Q: What does r2SCAN50 give for CsCl-type CaO?
A: The calculated band gap is 8.0 eV.
In the lab, CaO (Fm-3m) shows a band gap of 7.0 eV.

Task: estimate the mTASK result for Ga1 Mg1 N3 Si1 (#9).
Answer: calculated band gap 5.2 eV

Q: What does HSE06 give for Na1 O8 P3 (#12)?
A: The calculated band gap is 6.8 eV.

Q: What does HSE06+D3 give for CH4N2Te (#62)?
A: The calculated band gap is 3.7 eV.

Task: estimate the HSE06 result for N3 W4 (#65).
Answer: calculated band gap 0.0 eV

Q: What does optB86b-vdW give for baddeleyite-type TaNO (at 10 GPa)?
A: The calculated band gap is 1.9 eV.
As measured, TaNO (P21/c) at ambient pressure has a band gap of 2.29 eV.

Task: estimate the mBJ result for H8 Sn1 Sr2 (#12) (-1% biaxial strain in the (001) plane).
Answer: calculated band gap 3.8 eV

Task: estimate the HSE06 result for Bi2 Ni1 Ru1 Ti2 (#122) (-0.8% biaxial strain in the (001) plane).
Answer: calculated band gap 0.7 eV